Computed values

According to PBE0-D3(BJ)//ωB97X-D3(BJ), the gas-phase oxidative addition IrCl3 + N2H4 → Ir(NH2)2Cl3 (remark: the same calculation in ωB97M-V missed its lab check on activation energies; DFT didn't confirm the whole path; part of the path wasn't followed, so the barrier may be higher; strong spin-orbit coupling is left out) has a relative enthalpy ΔH of the singlet TS in step 2 of 2 at 298 K (separated reactants as zero) of -138.7 kJ/mol.
At the r²SCAN + harmonic transition-state theory level, P migration by the interstitial mechanism in ZrSi2 (space group Cmcm) (at rest P takes a site of Si and pushes that atom out, in the slowest direction, along [010]) (remark: not checked against measurements; one saddle of the network is mostly a move of host atoms, with an assumed prefactor; a lower path may have been missed; most of the impurity would be trapped at vacancies, so a measured diffusivity would be lower) shows a common logarithm of the diffusion constant in m² s⁻¹ at 100 °C of -42.9, a common logarithm of the diffusion constant in m² s⁻¹ at 400 °C of -26.8, a common logarithm of the diffusion constant in m² s⁻¹ at 800 °C of -19.4, an Arrhenius activation energy E_a of diffusion at 400 °C of 2.66 eV and a log₁₀ of the diffusivity prefactor in m²/s at 400 °C of -6.9.
According to r²SCAN with a full core hole, an O atom (neighbours Ga at 1.94 Å (which has 4 O), In at 2.22 Å (5 O), In at 2.22 Å (5 O), In at 2.30 Å (6 O); 1.67 Å from the defect) at an O vacancy (charge +2; the missing O was bonded to 2 In, 1 Ga and 1 Zn; nearest metals In at 2.0 Å, Ga at 2.1 Å, In at 2.6 Å, Zn at 2.8 Å and Zn at 3.2 Å) in amorphous In-Ga-Zn oxide (In:Ga:Zn = 3:1:2) (1 eV broadening, energy scale calibrated to ZnO's measured peak) (remark: such values missed their lab check; a learned potential made the glass; includes a lasting rearrangement of the glass) has a rising-edge energy at 0.25 Mb in the O K-edge absorption spectrum of 532.11 eV, an O K-edge absorption centroid position in the 528–548 eV window of 537.95 eV, a position of the 1st of 2 absorption peaks at the O K edge of 533.6 eV and a position of the 2nd of 2 oxygen K-edge absorption peaks of 539.6 eV.
At the CCSD(T)//ωB97X-D3(BJ) level, the gas-phase dissociative ionization e⁻ + SiPhCl2 → SiPhCl⁺ + Cl + 2 e⁻ (remark: not checked against measurements) shows a 0 K thermochemical threshold energy of 11.46 eV.
According to r²SCAN+rVV10, a cluster of 2 Nb atoms on α-cristobalite SiO2(101) terminated by 2.4 OSi(CH3)3 and 2.4 OH groups per square nanometer (most stable configuration found, no reaction with the surface) (remark: this method missed its lab check; an atom lies within the surface; may include a change of the surface itself; rests on an intact structure that is metastable against reacting with the surface; the flat form isn't level) has an average adatom–adatom binding energy per atom of the cluster, isolated-adatom reference (positive = attractive) of 1.50 eV and a reaction energy for cluster(N) → cluster(N−1) + isolated adatom, all adsorbed of 3.01 eV.
According to RPBE on rescaled rev-vdW-DF2 geometries, P absorbed interstitially just under the (111) surface of Pt (2.1 P atoms/nm², lowest-energy site within 2.15 Å below the surface) (remark: the same calculation in rev-vdW-DF2 missed its lab check on pure metals) has a ΔE_abs for PH3(g) → P(abs) + 3/2 H2(g) (negative if exothermic) of -1.10 eV and a ΔE vs. P(ads) of 0.86 eV.
At the r²SCAN+rVV10 level, the band of the skeletal bend at CH bonded to two C and Hf (the 2nd highest in wavenumber of 3 such; 2 modes per cell) at the reacting site after the step Si-H* + Hf(MeCp)2Me(OMe) → Si-Hf(MeCp)2(OMe)* + CH4 on Si(100)-(2×1), with one H on each dimer atom (1.2 nm² cell) (remark: the product may have lower forms) shows an intensity-weighted average harmonic wavenumber of 625 cm-1.
According to transition-state theory on HSE06-D3(BJ)//r²SCAN+rVV10, the etch step (*N)2(*NH)SiF + HF(g) + H2O(g) → (*N)(*NH)SiF2 + *NH + H2O(g) (HF breaking the Si-N back bond (to *N), with H2O as the proton's relay) on Si3N4 (amorphous, surface NH2: 4.3 nm⁻², surface NH: 4.3 nm⁻²) (at the Si atom initially bonded to one F (1.61 Å) and three N (1.70, 1.78, 1.82 Å), 1.78 Å bond cleaved, 1.16 nm² surface cell) (remark: r2SCAN+rVV10 missed its lab check on barriers; a lower path may exist; its edge-sharing tetrahedra may be unusually reactive; one patch of a glass that a learned potential made; one site of one small amorphous model; the surface is metastable, as it has a lower form) has a decadic logarithm of the barrier-crossing rate constant in s⁻¹ from the adsorbed state at 25 °C of -19.9, a decadic logarithm of the barrier-crossing rate constant in s⁻¹ from the adsorbed state at 250 °C of -6.1 and a decadic logarithm of the barrier-crossing rate constant in s⁻¹ from the adsorbed state at 600 °C of 1.3.